Within HSE06@PBE, trigonal BaGaGeH in P3m1 is found to have a theoretical minimum vertical band gap of 0.600 eV.
Within r2SCAN, tetragonal WGeSi in P4/nmm (remark: without LO-TO splitting) is found to have a highest phonon wavenumber at q = 0 (without LO–TO splitting) of 413 cm^-1.